Computed values

## atomic F adsorbed on bare diamond(100), with symmetric dimers (2×1), adsorbate density 0.99 nm^-2
r2SCAN+rVV10 results
vacuum energy level shift on adsorption: 0.15 eV

## F segregated at the Σ3 (111)[11̄0] symmetric tilt grain boundary in fcc Al, areal solute density 1/0.83 nm⁻²
r²SCAN results
remark: this method missed its lab check
segregation energy from its most stable form, off the lattice sites beside an empty Al site, in bulk Al (negative if bound) (most stable site): -0.03 eV

## α-cristobalite SiO₂(101) with a single-silanol density of 4.9 nm⁻², band of the Si-O stretch of OH bonded to Ru and Si (mixed with the bend of CH bonded to two C and Ru; one mode per cell) at the reacting site before the step O-Ru(C5H5)* + H2O + H2O → O-Ru(OH)* + CpH + H2O (earlier: RuCp2 binds at O-H and loses Cp as CpH), cell area 1.6 nm²
GGA-PBEsol results
remark: not checked against measurements; rough, from few k-points
in-plane IR intensity per cell (x + y): 96 km/mol

## the reaction Hf(N(CH3)2)2(Cp)* → Hf(N(CH3)2)(Cp)* + N(CH3)2* on Si-terminated HfSi(210) (axes b < c < a)
rev-vdW-DF2 results
remark: this method puts whole depositions too far uphill
ΔrE for separately adsorbed species: 0.41 eV

## Ru(0001)-(2×2)-O (hcp hollow, 1/4 ML), band of the symmetric C-H stretch of CH3 bonded to Ru (one mode per cell) at the reacting site after the step InMe3 → InMe2* + Me*, cell area 1.0 nm²
GGA-PBEsol results
remark: such values missed their lab check in r2SCAN+rVV10; another conformer than in r2SCAN+rVV10; the product may have lower forms
band position (harmonic approximation): 2853 cm-1

## bare AlN(101̄0) surface, O atom (bonded to N, and to Al of the surface) of intact adsorbed N2O, 1.08 nm⁻² coverage
PBEsol ΔSCF on r2SCAN+rVV10 geometries results
remark: its lab check passed, but had no case like this
EB(O 1s) (adsorbate-free surface E_vac = 0, calibrated to one experimental line): 536.62 eV

## Mn_Mo at the coincidence interface of tetragonal MoSi₂(110) with 3C-SiC(111) terminated by Si, one solute per 0.71 nm² of interface, lattice-matched at 4:9 surface cells with a 0.1° twist, mismatch strain of -2% and -2.3% taken up by SiC
GGA-PBEsol results
remark: the same calculation in r2SCAN missed its lab check; an idealized interface, with no sites tried inside the SiC; includes a transfer of charge that parted faces wouldn't have
Rice-Wang embrittlement energy per solute atom, signed negative for embrittlers and positive for cohesion enhancers, solute ending up on the SiC fracture surface: 2.30 eV

## amorphous oxide of In and Zn in the atomic ratio 1:3, Zn atom (with a share of the trapped electrons; neighbours O at 1.90, 2.01 and 2.10 Å; nearest metal Zn at 2.49 Å; 4.36 Å from the defect) at interstitial H (charge -1; as a hydroxyl; nearest metals Zn at 2.2 Å, Zn at 2.4 Å, Zn at 2.5 Å, Zn at 2.5 Å and Zn at 2.6 Å)
r²SCAN results
remark: a learned potential made the glass; it may ionize in a larger cell; metals trap two of the electrons, and in HSE06 such forms are almost never as stable as charge +1
change in atomic-sphere s occupancy Δns (same atom, with the defect minus without): 0.07

## CCHCHCHC* fragmentation step giving CHCHC* + CHC* on an Ir(100) slab
optB88-vdW//rev-vdW-DF2 results
remark: not checked against measurements
ΔrE for separately adsorbed species: -0.02 eV

## reaction Cu(Cp)* → Cu(cyclo[CCHCHCHCH])* + H* on Cu(111)
optB88-vdW//rev-vdW-DF2 results
remark: this method puts whole depositions too far uphill; an adsorbate's ring lies on the surface, and has nearly left its metal
ΔrE for separately adsorbed species: 0.82 eV

## melt-quenched amorphous InGaZnO₄ (quench rate 3 K/ps), O atom (bonded to 1 In, 1 Ga and 1 Zn; to 1 In, 1 Ga and 2 Zn without the defect; 1.95 Å from the defect) at interstitial H (charge +1; as a hydroxyl; nearest metals Ga at 2.4 Å, Zn at 2.5 Å, In at 2.9 Å, Zn at 3.0 Å and Ga at 3.3 Å)
LAK on r2SCAN geometries results
remark: such values missed their lab check; a learned potential made the glass; the sign means little, as η is near 1
NQCC C_Q for ¹⁷O: 2.54 MHz

## β-N₄Si₃ in P6₃/m, No. 176, interstitial Ir atom (Irᵢ), charge 0, spin 1/2, about C1 symmetry, nucleus: Si with 4 N at 1.74 to 1.82 Å and 1 Ir at 2.34 Å, 2.34 Å from the atom with the most spin
HSE results
remark: the isotropic part lacks core polarization
smallest-magnitude principal value of the ²⁹Si hyperfine tensor: 11.0 MHz
²⁹Si A-tensor principal component of second-largest magnitude: 12.4 MHz
largest-magnitude principal component of A(²⁹Si): 13.1 MHz